Calculations on the Pt(111)/Pca2_1-Hf$_{0.5}$Zr$_{0.5}$O$_{2}$(111)/Pt(111) junction in short circuit (6 cation planes thick, ordered alloy, fcc Pt strained to fit the film, abrupt single-domain model, polarization counted from cubic fluorite, polarized from bottom to top, with one O vacancy in the outermost layer at the bottom interface, one per 45 Å², neutral cell) with RPBE on r2SCAN+rVV10 geometries (remark: not checked against measurements; an electrode reconstructed) yield a vacancy formation energy (relative to O2 at 0 K, uncorrected) of 2.00 eV.

Calculations on the Ru/o-Hf$_{0.5}$Zr$_{0.5}$O$_{2}$/Ru stack in short circuit ((111)-oriented Pca2_1 film, (0001)-oriented metal) (6 cation planes thick, ordered alloy, hcp Ru strained to fit the film, abrupt single-domain model, polarization counted from cubic fluorite, polarized from bottom to top, with one O vacancy just under cation plane 2 from the bottom (by its place in the cubic fluorite), on a site that is threefold in the bulk, one per 45 Å², neutral cell) with PBEsol on r2SCAN+rVV10 geometries (remark: not checked against measurements; the defect is spread over several sites) yield a vacancy formation energy (relative to O2 at 0 K, uncorrected) of 4.78 eV.

Calculations on a shorted capacitor of polar (Pca21) Hf0.5Zr0.5O2 (001) between Mo(110) electrodes (8 cation planes thick, ordered alloy, bcc Mo strained to fit the film, abrupt single-domain model, polarization counted from cubic fluorite, polarized from bottom to top, with one O vacancy between cation planes 7 and 8 from the bottom, on a site that is fourfold in the bulk, one per 79 Å², neutral cell) with PBEsol on r2SCAN+rVV10 geometries (remark: not checked against measurements) yield a vacancy formation energy (relative to O2 at 0 K, uncorrected) of 5.52 eV.

With spin-polarized r2SCAN+rVV10 on geometries relaxed without spin, we obtain for a short-circuited TiN(111)/Hf$_{0.5}$Zr$_{0.5}$O$_{2}$(001)/TiN(111) capacitor with a polar Pca2_1 film and Ti-terminated electrodes (8 cation planes thick, ordered alloy, rock-salt TiN strained to fit the film, abrupt single-domain model, polarization counted from cubic fluorite, polarized from bottom to top, with one O vacancy between cation planes 7 and 8 from the bottom, on a site that is fourfold in the bulk, one per 79 Å², neutral cell) (remark: not checked against measurements; the film became distorted at an interface) a vacancy formation energy (relative to O2 at 0 K, uncorrected) of 5.90 eV.